{"formula": "low-cristobalite SiO₂(101) carrying 4.9 single (Q³) SiOH groups per 100 Å²", "case": "reaction Al-O-H* + SiMe3(NMe2) → Al-O-SiMe3* + HNMe2 (next cycle's ligand exchange; following O-H* + AlMe3 → O-AlMe2* + CH4 and then O-AlMe2* + H2O → O-AlMe(OH)* + CH4 and then O-AlMe(OH)* + H2O → O-Al(OH)2* + CH4; the grafted Al is bonded to one O and one OH of the surface), 1.63 nm² supercell", "xc": "RPBE//r2SCAN+rVV10", "remark": "r2SCAN+rVV10 missed its lab check on barriers; a higher saddle may lie on the way; the barrier may be largely the molecule's release from another site; the saddle covers only a later part of the step; the starting surface has a lower form", "E_act (adsorbed reactants → TS) [eV]": 1.22, "transition-state energy relative to the separated reactants [eV]": 1.07}
{"formula": "wurtzite GaN", "sg": "P63mc", "case": "In on Ga's site next to Mg on Ga's site, charge -1, Cs symmetry, local vibrational mode: the highest of 3, in a phonon gap", "xc": "DFT (r2SCAN)", "remark": "its lab check passed, but had no case like this", "wave number within the harmonic approximation [cm⁻¹]": 376, "ω_harm (²⁶Mg substituted for ²⁴Mg at the defect Mg) [cm⁻¹]": 370}
{"formula": "amorphous Ga-Zn oxide (Ga:Zn = 2:1)", "case": "Zn atom (bonded to 5 O; 3.23 Å from the defect) at interstitial H (charge -1; as H on metal; nearest metals Ga at 1.6 Å, Zn at 2.5 Å, Zn at 3.0 Å, Zn at 3.1 Å and Zn at 3.2 Å)", "xc": "DFT (r2SCAN)", "remark": "such values missed their lab check; a learned potential made the glass; usually not the lowest form at this charge", "⁶⁷Zn NMR quadrupolar coupling parameter C_Q [MHz]": 16.9, "ηQ": 0.19}
{"formula": "monoclinic ZrO₂", "case": "complex formed by substitutional tantalum on the zirconium site and substitutional yttrium on the zirconium site, charge +1, spin 1/2, about C1 symmetry, nucleus: O with 3 Zr at 2.06 to 2.16 Å, 2.69 Å from the atom with the most spin", "xc": "DD-PBE0 on HSE06 geometries", "¹⁷O hyperfine coupling (Axx + Ayy + Azz)/3 [MHz]": -2.61, "A_dip(¹⁷O) (A∥ = A_iso + 2A_dip) [MHz]": -5.20, "oxygen-17 quadrupole coupling constant (QCC) [MHz]": -0.51, "net spin within the atom's Voronoi cell [electrons]": 0.028}
{"formula": "the reaction Ti(CH3)Cl2* → Ti(CH3)Cl* + Cl* on Si/Ti-terminated Ti5Si3(0001)", "xc": "optB88-vdW//rev-vdW-DF2", "remark": "this method puts whole depositions too far uphill; the program warned about an electronic state", "ΔrE for separately adsorbed species [eV]": -0.49}
{"formula": "reaction Rh(C2H4)2(acac)* → Rh(C2H4)2* + acac* on Rh(211) precovered with 11.2 B per nm²", "case": "1.78 nm² cell, acac: acetylacetonate", "xc": "optB88-vdW//rev-vdW-DF2", "remark": "the same calculation in rev-vdW-DF2 missed its lab check on clean surfaces' barriers", "transition-state energy relative to the adsorbed reactant [eV]": 0.44}
{"formula": "ferroelectric orthorhombic HfO₂", "case": "complex formed by substitutional silicon on the hafnium site and substitutional titanium on the hafnium site, charge -3, spin 3/2, about C1 symmetry, nucleus: O with 3 Hf at 2.08 to 2.14 Å, 5.76 Å from the atom with the most spin", "xc": "DD-PBE0 on HSE06 geometries", "remark": "a state with opposed spins is lower; the ground state is unsure; the electron may be partly the host's own", "¹⁷O hyperfine coupling (Axx + Ayy + Azz)/3 [MHz]": -14.7, "A_dip(¹⁷O) (A∥ = A_iso + 2A_dip) [MHz]": -1.43, "oxygen-17 quadrupole coupling constant (QCC) [MHz]": -1.38, "net spin within the atom's Voronoi cell [electrons]": 0.049}
{"formula": "a-Ga₂O₃", "case": "O atom (bonded to 3 Ga at 1.86 to 1.98 Å), no defects, quench #5", "xc": "DFT (r2SCAN)", "remark": "such values missed their lab check; a learned potential made the glass", "¹⁷O NMR quadrupolar coupling parameter C_Q [MHz]": 5.33, "ηQ": 0.35}
{"formula": "Zn4SeS3", "sg": "P-43m", "case": "interstitial Mo, an ordered alloy", "xc": "hybrid DFT (HSE06)", "closest molybdenum–sulfur distance, charge state +3 [angstrom]": 2.58, "closest molybdenum–sulfur distance, charge state +2 [angstrom]": 2.61, "closest molybdenum–zinc distance, charge state +1 [angstrom]": 2.62, "closest molybdenum–zinc distance, charge state 0 [angstrom]": 2.57}
{"formula": "indium gallium zinc oxide (InGaZnO₄)", "sg": "P2/m, No. 10", "case": "complex formed by substitutional tungsten on the indium site and a vacancy on the gallium sublattice, cations ordered, In site, first shell of 6 O with mean distance 2.19 Å, m_tot = 1 μB at q = +1 and 0 μB at q = 0, metastable (not lowest-energy) state at q = +1", "xc": "r2SCAN + one-dimensional multiphonon theory with HSE06 coupling", "remark": "the same atoms are lower as another defect; other routes probably dominate; such values missed their lab check badly, and real capture can be far faster", "electron trapping cross-section at 300 K, direct multiphonon mechanism, trap charge +1 before capture [cm²]": 7.3e-20}
{"formula": "C-type Y₂O₃", "case": "complex formed by substitutional silicon on the yttrium site and substitutional zirconium on the yttrium site, charge +1, spin 1/2, on the Y site with 6 O at a mean 2.28 Å and the Y site with 6 O at a mean 2.28 Å, about C1 symmetry, nucleus: Zr with 6 O at 2.05 to 2.76 Å, part of the defect and with the most spin", "xc": "r2SCAN on HSE06 geometries", "remark": "hardly checked against measurements for such a metal; this charge is never the stable one; much of the isotropic part may be the PAW potential's error; the isotropic part is numerically unsure by about 3 MHz; the orbital term is left out, and may be large; the isotropic part lacks core polarization; in a test radical the isotropic part was over 25% off the all-electron value", "⁹¹Zr Fermi contact term A_iso [MHz]": -127}
{"formula": "zinc-blende SiGe", "case": "substitutional yttrium on the silicon site, an ordered alloy, charge 0, spin 1/2, about Cs symmetry, nucleus: Si with 4 Ge at 2.39 to 2.42 Å and 1 Y at 3.33 Å, 2.39 Å from the atom with the most spin", "xc": "r2SCAN on HSE06 geometries", "remark": "sensitive to the k-mesh; the isotropic part lacks core polarization", "isotropic hyperfine interaction with the ²⁹Si nucleus [MHz]": -17.1, "²⁹Si anisotropic HFCC A_aniso (A∥ = A_iso + 2A_aniso) [MHz]": -1.95}
{"formula": "4H-SiC(0001), with one H on each top Si atom, after adsorbing 3.1 HCl per nm²", "case": "0.98 nm² cell", "xc": "HSE06//r2SCAN+rVV10", "remark": "a rebuilt layer, which a real surface needn't reach; on the hexagonally stacked one of this polytype's two terraces; r2SCAN+rVV10 missed its lab check on level shifts", "valence band maximum of the slab's upper half relative to vacuum [eV]": -6.55, "CBM of the slab's upper half vs. vacuum [eV]": -3.30}
{"formula": "reaction SeCl(NiPr₂)(g) + e⁻ → Se(NiPr₂)⁻(g) + Cl(g)", "xc": "r2SCAN-D4//ωB97X-D3(BJ)", "remark": "not checked against measurements", "reaction threshold energy from thermochemistry at 0 K [eV]": 1.34}
{"formula": "gaseous WCpH", "case": "name: (cyclopentadienyl)hydridotungsten", "xc": "binary-encounter-Bethe (BEB) theory on G0W0 levels//ωB97X-D3(BJ)", "remark": "not checked against measurements", "total electron-impact ionization cross section at 50 eV [Å²]": 19.5, "total electron-impact ionization cross section at 70 eV [Å²]": 19.9, "total electron-impact ionization cross section at 100 eV [Å²]": 18.9, "total electron-impact ionization cross section at 200 eV [Å²]": 14.6, "total electron-impact ionization cross section at 500 eV [Å²]": 8.41, "total electron-impact ionization cross section at 1000 eV [Å²]": 5.06}
{"formula": "clean MgO(100) surface", "case": "etch step SOCl2(g) → Cl (on 1 Mg) + SOCl (on 2 Mg and 1 O), with the surface's Mg-O parted (SOCl2 breaking its S-Cl bond), 1.41 nm² surface cell", "xc": "r2SCAN+rVV10", "Δμz per cell (surface with adsorbed products − initial surface, z pointing out of the surface) [e Å]": -0.93}